DFT results

Compound  Symmetry  System  Functional  Remark  Result
ZrSc2Ba3O9  P-3m1, No. 164  -  HSE06  -  DOS within ~0.4 eV of EF 0.591 states/eV per atom
Ga4Al2N4SbP  Cm  -1.5% biaxial strain in the (100) plane  HSE06  -  DOS within ~0.4 eV of EF 0.039 states/eV per atom; strain energy 6.737 meV per atom; average in-plane stress (tensile positive) -5.043 GPa
Sc2C  Fd-3m  -  optB88-vdW  -  DOS within ~0.4 eV of EF 0.776 states/eV per atom
Lu6TeS12  R-3  -  r2SCAN  doubtful  DOS within ~0.4 eV of EF 0.346 states/eV per atom
Zr4Hf2BC3  C2, No. 5  -  r2SCAN  -  DOS within ~0.4 eV of EF 0.411 states/eV per atom; max. Γ phonon freq. (computed cell) 609.3 1/cm; E_mix (ref. HfZr2C2 and HfZr2B2, both Immm) -4.248 meV per atom
ZrVB4  P6/mmm  1 + 1 superlattice  PBEsol+SOC  -  DOS within ~0.4 eV of EF 0.331 states/eV per atom
HfPt4Se9Te  P3m1  +1.6% biaxial strain in the (0001) plane  LDA  -  DOS within ~0.4 eV of EF 0.299 states/eV per atom
InCuNiCo  Pmmm, No. 47  -  PBEsol  -  DOS within ~0.4 eV of EF 1.056 states/eV per atom; electron spin polarization in an energy window around EF -52.09 %; max. Γ phonon freq. (computed cell) 270.0 1/cm; largest single-site spin moment (m_max) 0.968 μ_B
YLa2O3  C2/m, No. 12  -  HSE06  -  DOS within ~0.4 eV of EF 0.350 states/eV per atom
Ni2PtFeB2  Fmm2, No. 42  -  optB88-vdW  -  DOS within ~0.4 eV of EF 0.782 states/eV per atom; electron spin polarization in an energy window around EF -25.45 %; largest single-site spin moment (m_max) 1.895 μ_B
germanium monoarsenide  C2/m, No. 12  -  HSE06+D3(BJ)  -  DOS within ~0.4 eV of EF 0.040 states/eV per atom
FeLaSi2  C2/m, No. 12  -  LDA  -  DOS within ~0.4 eV of EF 0.789 states/eV per atom
ZnTiZrN  P2/m, No. 10  -  optPBE-vdW  -  DOS within ~0.4 eV of EF 0.583 states/eV per atom; E_mix (ref. Ti2ZnN and Zr2ZnN, both R-3m) 51.54 meV per atom
GeSi11C2  R3m  -  GFN1-xTB (tight binding)  -  DOS within ~0.4 eV of EF 0.122 states/eV per atom
Pb6GeSn5  P3m1, No. 156  -  PBEsol  -  DOS within ~0.4 eV of EF 0.277 states/eV per atom
Mn3WMo2Nb3Ta3  Imm2, No. 44  -  r2SCAN  -  DOS within ~0.4 eV of EF 0.640 states/eV per atom; max. Γ phonon freq. (computed cell) 258.5 1/cm; E_mix (ref. TaNbMoMn and TaNbWMn, both F-43m) -0.444 meV per atom